First-principles data

In the lab, BW (I41/amd) shows a formation enthalpy of -17 kcal/mol (298 K).
Q: What does r²SCAN give for BW (No. 63)?
A: The ΔE_f is -0.29 eV per atom.

Task: estimate the r²SCAN result for the (100) surface plane of CrMnSe₂ (No. 12).
Answer: surface formation energy 0.37 J m⁻²